DFT results

Crystal; Space group; System; measured; Functional; Remark; Result
(112) orthorhombic FeMn surface; Imma; -; -; r²SCAN; -; surface energy 2.00 J/m²
tetragonal Pd5NiSe; P4/mmm; -; -; r²SCAN; -; formation energy -0.09 eV per atom
orthorhombic Fe10Mo2Sm; Immm; -; Fe10Mo2Sm (ThMn12 type, I4/mmm): density = 8.4387 g/cm³ (theoretical density from lattice constants); r²SCAN; -; "density 8.34 g/cm³; energy above competing phases 78 meV/atom; states at Fermi level 0.64 per eV per atom"
tetragonal Si2CO6; I41/amd; -; -; r2SCAN+rVV10; -; "density 2.26 g/cm³; energy above competing phases 20 meV/atom; cohesive energy 6.30 eV/atom"
orthorhombic Fe10V2Lu; Immm; -; -; r²SCAN; -; formation energy -0.03 eV per atom
(100) orthorhombic Mg10Bi2Te7 surface; Imm2; -; -; r2SCAN+rVV10; -; surface energy 0.45 J/m²
monoclinic Fe8O15H6; C2; -; -; r2SCAN+U+rVV10; -; volume 9.1 Å³ per atom
cubic Cr3Ge; Pm-3n; -; -; PBEsol; -; volume 11.6 Å³ per atom
TiMoMnRu3Ga2; Cmme; -; -; r²SCAN; -; formation energy -0.42 eV per atom
tetragonal ferrous oxide; I-4m2; double counting: following, bands: pbesol, kelvin: 600; -; PBEsol+DMFT at 600 K; -; share of one kind of magnetic ion in the states at the poorer edge of the gap by DMFT 0.00 %
tetragonal Cr(OH)Cl2·H2O; I41; -; -; r2SCAN+U; -; "largest atomic moment 2.44 μB; magnetisation 0.28 T; lead of parallel spins over the best other order 1 meV per magnetic atom"
hexagonal PtCo4Mn3; P-6m2; spin-unpolarized; -; r²SCAN; -; bulk modulus 291 GPa
monoclinic Ru2HfSe6; Pm; -; -; r2SCAN+rVV10; -; formation energy -0.83 eV per atom
monoclinic Fe2NiLu3O9; Cc; -; -; r2SCAN+U; the magnetic order is undecided; magnetic moment 0.07 μB per atom
orthorhombic Mo2GaFeNi2O8; Pmma; -; -; r2SCAN+U; -; gain of a spin spiral over the lowest collinear order 4.2 meV per magnetic atom
Bi3Mn3O11; Pn-3; -; -; r2SCAN+U; -; volume 11.1 Å³ per atom
(101) orthorhombic cobalt dibromide surface; Pnma; -; -; r2SCAN+rVV10; -; ionization energy 6.31 eV
rhombohedral Ba4ZrTi3B8O24; R-3c; -; -; r2SCAN+rVV10; -; bulk modulus 107 GPa
triclinic Al2O5C; P-1; -; -; HSE06+D3; -; calculated band gap 6.90 eV
rhombohedral PtAg4Se3; R-3; -; -; r2SCAN+rVV10; -; formation energy -0.17 eV per atom
(100) orthorhombic Os2V2H3 surface; Pbam; -; -; r²SCAN; -; surface energy 2.34 J/m²
tetragonal AgLa2O4; I4/mmm; -; -; HSE06; -; formation energy -2.52 eV per atom
orthorhombic HfCuY2O6; Pbcn; -; -; PET-OMat, harmonic, on a structure that the potential relaxed and DFT didn't; -; "lowest optical phonon at Γ (negative if imaginary) by a learned potential 48 cm⁻¹; highest phonon at Γ without the LO shift by a learned potential 700 cm⁻¹; lowest phonon among the waves that double the cell (negative if imaginary) by a learned potential 29 cm⁻¹; most imaginary phonon (negative, or 0 if there is none) by a learned potential 0 cm⁻¹; top of the phonon spectrum by a learned potential 704 cm⁻¹; mean phonon frequency by a learned potential 309 cm⁻¹"
monoclinic Gd2Sr2O5; C2/m; -; -; r²SCAN; -; formation energy -3.34 eV per atom